Computed values

bare rutile-phase SnO2(110) slab, ligand transfer O* + MoF6 → O-MoF5* + F*, which hands F to a top Sn atom (originally bonded to 5 O), 1.29 nm² cell; RPBE//r²SCAN+rVV10 (remark: not checked against measurements; a higher saddle may lie on the way; sensitive to the slab's thickness; the saddle may be that of another motion); activation energy from the adsorbed state -0.11 eV; transition state energy with respect to the separated reactants -0.09 eV; backward reaction barrier 0.62 eV; overall energy barrier (largest energy rise from any state to any later state) 0.01 eV
clean (10-10) surface of GaN, C atom (in C3H7O; bonded to 3 H and C; C-C 1.52 Å) of reacted iPrOH (split into C3H7O (on Ga) and H (on N)), coverage 1.01 per nm²; r²SCAN+rVV10 (remark: other products may be lower); bonded C–H distance 1.09 Å; perpendicular height above the outermost heavy atom of the adsorbate-free substrate 4.0 Å
bare (001)-oriented monoclinic HfO2 surface, ordered monolayer of the sulfonic acid C6H6O3S (R-SO3H → RSO3* + H*, R = phenyl, H* on a surface anion), 2.53 molecules per nm², 2 per cell; rev-vdW-DF2 (remark: includes a rearrangement of the surface); number of adsorbate–surface bonds averaged over the molecules 2 per molecule; average adsorbate–substrate bond length d(O–Hf) 2.26 Å
aqueous oxidation of the Si-P bond of SiH2(OH)-PH2 (a cluster model of phosphorus-doped silicon) by H2O2 with NH3, 3 further explicit waters, etchant at 1 mol/L, its parts already together, multistep oxidation; PBE0-D3(BJ)/SMD//B3LYP-D4 (remark: this method missed its lab check); ΔG(separated reactants → reactant complex) at 25 °C 8.9 kJ mol⁻¹; Gibbs energy of activation Δ‡G for TS1 measured from the isolated reactants (formation of the Si-O bond, 25 °C) 51.8 kJ mol⁻¹; ΔG(INT) vs. separated reactants (adduct, 25 °C) 29.1 kJ mol⁻¹; ΔG(TS2) vs. separated reactants (P–O forming, Si–P and O–O breaking, H transfer, 25 °C) 45.5 kJ mol⁻¹; Gibbs free energy change from the separated reactants to the product complex at 25 °C -356.0 kJ mol⁻¹
HfZrO4 (space group Pc), La on Zr's site, net spin 2 μB at charge +1 and 1 μB at charge 0; HSE06 hybrid DFT (remark: the same atoms are lower as another defect; such values missed their lab check); effective harmonic phonon energy of the q = +1 potential energy curve in the +1/0 configuration coordinate diagram 29 meV; relaxation energy in charge state 0, from the equilibrium geometry of charge state +1 1.41 eV; HR factor, q = 0, starting at the q = +1 geometry 38; effective harmonic phonon energy of the q = 0 potential energy curve in the +1/0 configuration coordinate diagram 32 meV; spectral width of the emission at T = 0 K (e⁻ capture, initial q = +1) 0.60 eV
NH4⁺-assisted hydrolysis of the Si-O bond in Si(OSiH3)3-OH, a cluster model of SiO2, in aqueous solution, 3 further explicit waters, etchant at 1 mol/L, an alternative to the lowest path found, associative path; r²SCAN-D4/SMD//B3LYP-D4 (remark: this method missed its lab check); ΔG‡(25 °C, largest rise from reactants or any earlier minimum) 81.8 kJ mol⁻¹
gas-phase reaction GaMe2(O2CH) → GaMe2 + O2CH; a collision-limit estimate on CCSD(T)//PBE0-D3(BJ) (remark: not checked against measurements; a large T1 diagnostic; the program warned about an electronic state); maximum possible log10 k∞ at 200 °C, k∞ in s⁻¹ -36.1; maximum possible log10 k∞ at 300 °C, k∞ in s⁻¹ -26.4; maximum possible log10 k∞ at 400 °C, k∞ in s⁻¹ -19.6
Al2 O3 (space group R-3c, rhombohedral), cleavage fracture along a (01-12) sheet of H_i defects, corundum-type structure, 2.05 H per nm² or 1 per 2 primitive cells of the plane, neutral cell, cut between atomic planes 1.35 Å apart, with O outermost on both sides; r2SCAN meta-GGA; largest site magnetic moment with the two halves pulled rigidly apart by 0.25 Å 0.36 Bohr magnetons; largest site magnetic moment with the two halves pulled rigidly apart by 0.4 Å 0.35 Bohr magnetons; largest site magnetic moment with the two halves pulled rigidly apart by 0.45 Å 0.35 Bohr magnetons; largest site magnetic moment with the two halves pulled rigidly apart by 0.65 Å 0.34 Bohr magnetons; largest site magnetic moment with the two halves pulled rigidly apart by 0.9 Å 0.32 Bohr magnetons; largest site magnetic moment with the two halves pulled rigidly apart by 1.4 Å 0.30 Bohr magnetons
hydroxylated bixbyite In2O3(111) surface with 3.4 bridging OH groups per nm², surface In atom (bonded to 5 O, and to N of the adsorbate; 1.1 Å below the adsorbate-free surface's top heavy atom; one of 2 alike) beside the adsorbed product of the step O-H* + Ti(NMe2)4 → O-Ti(NMe2)3* + HNMe2, coverage 0.56 per nm²; r²SCAN on r²SCAN+rVV10 geometries (remark: the product may have lower forms); initial-state Bader charge of In (no core hole) 1.89 e; Bader charge of In with the core hole (hole charge included) 2.30 e; CLS_max − CLS_min for In 3d5/2 over like atoms (initial state) 0.09 eV
amorphous gallium zinc oxide with an atomic Ga:Zn ratio of 1:5, O atom (neighbours Ga at 1.87 Å (which has 4 O), Zn at 1.91 Å (4 O), Zn at 2.02 Å (5 O); 2.56 Å from the defect) at an O vacancy with one H 2.5 Å away (charge -1; as H on metal; the missing O was bonded to 1 Ga and 3 Zn; the metals nearest to the vacant site are Ga at 1.6 Å, Zn at 1.6 Å, Zn at 1.7 Å, Zn at 2.5 Å and Ga at 3.2 Å); HSE06 on r²SCAN geometries (remark: such values missed their lab check; a learned potential made the glass; metals trap two of the electrons, and in HSE06 such forms are almost never as stable as charge +1); ¹⁷O quadrupolar coupling constant C_Q 5.62 MHz; ηQ 0.57
β-Ga2O3 (010), clean surface, reaction GaCl3(NMe3)* + NMe3(g) → GaCl3(NMe3)2* at a top Ga atom (originally bonded to 3 O), 1.37 nm² cell; ωB97M-V//r²SCAN+rVV10 (remark: not checked against measurements; a state may be metastable; the surface is metastable, as it has a lower form); energy change on ligand uptake -0.29 eV
p(2×2)-O/Ir(111) (0.25 ML, fcc hollow), Mo atom (in Cl4Mo; bonded to 4 Cl, and to O and 2 Ir of the surface) of reacted MoCl5 (split into Cl4Mo (on Ir and O) and Cl (on Ir)), coverage 0.98 per nm²; r²SCAN ΔSCF on r²SCAN+rVV10 geometries (remark: not checked against measurements; other products may be lower; less sure for a transition metal in a compound); vacuum-referenced Mo 3d5/2 binding-energy shift from Mo bonded to 6 C in gas-phase molybdenum hexacarbonyl (using the adsorbate-free surface's work function) 0.28 eV; initial-state part of the Mo 3d5/2 shift (relative to Mo bonded to 6 C in gaseous hexacarbonylmolybdenum, after adding the adsorbate-free surface's work function) 3.54 eV; final-state (screening) part of the Mo 3d5/2 shift (relative to Mo bonded to 6 C in gaseous hexacarbonylmolybdenum, after adding the adsorbate-free surface's work function) -3.26 eV
first transition state in the aqueous cleavage of the Si-H bond of Si(SiH3)F2-H (a cluster model of silicon) by F⁻ with NH4⁺, 3 further explicit waters, etchant at 1 mol/L, its parts already together, associative path; at this point: Si-F forms and Si-O forms; B3LYP-D4/C-PCM; distance between the central Si and the leaving H 1.487 Å; absolute value of the imaginary frequency 122 cm-1
H-covered Nb(110) at a coverage of 9.8 H atoms/nm², starting from the clean surface, 0.92 nm² cell; r²SCAN+rVV10; number of back bonds broken in the simulation cell 0
Si2 V1 (space group P6_222, hexagonal), freestanding 1.07 nm thick membrane with (10-11) surface orientation, made, 23 atomic layers, both faces Si-terminated and cut 0.60 Å above the next Si layer; r2SCAN meta-GGA (remark: magnetic here, unlike the bulk, perhaps spuriously); geometry-optimised interlayer separation (layers 1 and 2 from the top) 0.039 Å; geometry-optimised interlayer separation (layers 2 and 3 from the top) 0.579 Å; geometry-optimised interlayer separation (layers 3 and 4 from the top) 0.476 Å
C-type Y2O3, Hf incorporated on the Y sublattice (Hf_Y), charge 0, spin 1/2, on the Y site with 6 O at a mean 2.28 Å, about C1 symmetry, nucleus: Hf with 6 O at 2.06 to 2.14 Å, part of the defect, 3.5 Å from the atom with the most spin; HSE06 hybrid DFT (remark: hardly checked against measurements for such a metal; the isotropic part lacks core polarization); ¹⁷⁷Hf principal hyperfine coupling constant (smallest in magnitude) 16.3 MHz; ¹⁷⁷Hf HFC principal value Aii (second largest in magnitude) 16.4 MHz; ¹⁷⁷Hf principal hyperfine coupling constant (largest in magnitude) 17.0 MHz
4H-SiC, Au incorporated on the Si sublattice (Au_Si), 4H polytype, charge 0, spin 3/2, on the hexagonal site of Si, about C3v symmetry, nucleus: C with 4 Si at 1.87 to 1.89 Å, 4.8 Å from the atom with the most spin, mean of 3 alike; r²SCAN on HSE06 geometries (remark: in a test radical the isotropic part was over 25% off the all-electron value); A_iso(¹³C) 4.55 MHz; ¹³C anisotropic hyperfine parameter b (A∥ = a + 2b) 1.07 MHz
bare (100) surface of ZrN, ordered monolayer of the thiol C4H10S (R-SH → RS* + ½ H2, R = butyl); BEEF-vdW on rev-vdW-DF2 geometries (remark: not checked against measurements; a small difference, which magnifies errors); energy change per molecule added on taking the packing density from 3.18 to 3.82 per nm² (negative if energy is released) -1.8 eV; energy change per molecule added on taking the packing density from 3.82 to 4.77 per nm² (negative if energy is released) -2.1 eV
amorphous InGaZnO4 with a low mass density of 4.75 g cm⁻³, O atom (neighbours Ga at 1.84 Å (which has 4 O), In at 2.12 Å (3 O), Zn at 2.13 Å (4 O), In at 2.21 Å (6 O); 3.18 Å from the defect) at an O vacancy holding one H (charge -1; as H on metal; the missing O was bonded to 3 In; nearest metals In at 1.7 Å, In at 1.7 Å, In at 2.2 Å, Zn at 3.1 Å and Zn at 3.3 Å); r2SCAN meta-GGA (remark: such values missed their lab check; a learned potential made the glass; it may ionize in a larger cell; metals trap two of the electrons, and in HSE06 such forms are almost never as stable as charge +1); ¹⁷O quadrupolar coupling constant C_Q -1.54 MHz; ηQ 0.16
amorphous indium gallium oxide with an atomic In:Ga ratio of 1:1, Ga atom (with a share of the trapped electrons; neighbours O at 1.82, 1.99, 2.01 and 2.09 Å; nearest metal Ga at 2.40 Å; 2.59 Å from the defect) at interstitial H (charge -1; as a hydroxyl; nearest metals Ga at 2.6 Å, In at 2.6 Å, In at 2.6 Å, Ga at 3.1 Å and In at 3.2 Å); LAK ΔSCF on r²SCAN geometries (remark: not checked against measurements; a learned potential made the glass; it may ionize in a larger cell; metals trap two of the electrons, and in HSE06 such forms are almost never as stable as charge +1; includes a lasting rearrangement of the glass; without the cell's charged background, about 0.2 eV higher per unit of positive charge); Ga 2p binding energy relative to the average for gallium in the defect-free film -0.89 eV
gas-phase reaction Cu[MeC(NMe)2] + Cl → Cu(CH3NC(CH2)NCH3) + HCl, Me-amd: N,N'-dimethylacetamidinate; r²SCAN-D4//ωB97X-D3(BJ) (remark: the same calculation in ωB97M-V missed its lab check on activation energies; the saddle lies below the separated products); Δ‡H at 298 K (doublet PES, referenced to separated reactants) -67.3 kJ mol⁻¹
a bilayer of ZrSSe (S-Zr-Se from the bottom) on GaSe in AbbA BaC stacking, sites lettered from the bottom, anions in capitals, strained to a common lattice; optB86b-vdW (remark: not checked against measurements); electrostatic potential offset between vacuum plateaus (top minus bottom) -109.2 mV; in-plane rigid-layer mode frequency 12.2 cm-1; ω_LBM (rigid layers) 29.7 cm-1
gas-phase formation of TaBr2I3 and HBr from TaBr3I2 and HI by protonolysis; transition-state theory with Eckart tunneling on CCSD(T)//ωB97X-D3(BJ) (remark: the same calculation in ωB97M-V missed its lab check on rates; its basis overbinds saddles with such heavy atoms, so the barrier is probably too low); log10 of the high-pressure-limit rate constant (cm³ molecule⁻¹ s⁻¹) at 100 °C -16.4; log10 of the high-pressure-limit rate constant (cm³ molecule⁻¹ s⁻¹) at 200 °C -15.9; log10 of the high-pressure-limit rate constant (cm³ molecule⁻¹ s⁻¹) at 300 °C -15.5; log10 of the high-pressure-limit rate constant (cm³ molecule⁻¹ s⁻¹) at 400 °C -15.2
OH⁻-induced splitting of AlCl2(H2O)-PH2 (AlP model cluster) at its Al–P bond under aqueous conditions, 3 further explicit waters, etchant at 1 mol/L, hydrolysis; DLPNO-CCSD(T)/CBS//B3LYP-D4 plus ωB97M-V/SMD solvation (remark: this method missed its lab check; includes the metal's uptake of water; the metal may hold too few waters); ΔG(separated reactants → reactant complex) at 25 °C -80.5 kJ mol⁻¹; relative free energy of the transition state with respect to the separated reactants, Al-P scission and H transfer at 25 °C -28.9 kJ mol⁻¹; Gibbs free energy change from the separated reactants to the product complex at 25 °C -158.1 kJ mol⁻¹
gas-phase ion-pair formation e⁻ + Hf(SiCl3)(NMe2)3 → Hf(SiCl3)(NMe2)2⁺ (rearranged) + NMe2⁻ + e⁻; r²SCAN-D4//ωB97X-D3(BJ) (remark: not checked against measurements); thermochemical threshold at 0 K 8.89 eV
a 2-atom Re cluster on monolayer 1T-PtSe2, unreacted with the surface; rev-vdW-DF2 (remark: the same calculation in r2SCAN+rVV10 missed its lab check; rests on an intact structure that is metastable against reacting with the surface); heaped or upright minus flat-lying energy difference -0.14 eV
CHOH adsorbed on Ru(0001) precovered with 0.6 cymene per nm², 1.59 nm² cell, cymene: p-cymene; r²SCAN+rVV10//rev-vdW-DF2 (remark: the same calculation in rev-vdW-DF2 missed its lab check on clean surfaces; an adsorbed state may be short-lived; the clean surface's cell may differ in width); ΔE_ads relative to the clean surface (positive = weaker adsorption) 0.16 eV
polar orthorhombic HfO2 (space group 29) with cation-site Be at 3.12% and compensating O vacancies on 1.56% of the O sublattice, (001) film at -2% biaxial strain, one quasi-random Hf31BeO63 cell, uniform polarization reversal through the tetragonal structure; r²SCAN+rVV10 (remark: this method missed its lab check; the tetragonal structure is distorted; real films switch at far lower fields); homogeneous-switching coercive field from the path's steepest slope, forward 15.9 MV/cm; ideal coercive field from the steepest point of the switching energy profile, backward 13.8 MV/cm
the reaction SiH3Cl* → SiH2Cl* + H* on Si-terminated NiSi2(111) precovered with 5.2 CH2CHCH2 per nm², 1.15 nm² cell; r²SCAN+rVV10//rev-vdW-DF2 (remark: not checked against measurements; the surface itself rearranges; the layer has a lower arrangement that the search missed; the search may have missed a lower arrangement of the layer); reaction energy at infinite separation of the adsorbed species -1.01 eV
an extra Ni atom in amorphous sp²-bonded BN, Fermi level at mid-gap; r2SCAN meta-GGA (remark: not checked against measurements; the glass is a bond-switching model); thermodynamically stable charge state 0.00 e
zinc blende GaP (space group F-43m, cubic), Ta incorporated on the Ga sublattice (Ta_Ga), charge 0, spin 1, about Td symmetry, nucleus: P with 3 Ga at 2.37 Å and 1 Ta at 2.42 Å, 2.42 Å from the atom with the most spin, mean of 4 alike; PBEsol on HSE06 geometries; net spin within the atom's Voronoi cell 0.059 electrons
B_Si–H complex near the Si(001)/Si4O5N2 interface, 7.7 Å into the Si from interface 1; HISS (remark: one site in one model; one charge is only metastable; the same calculation in HSE06 missed its lab check); defect level (0/-1) above EV of silicon 1.65 eV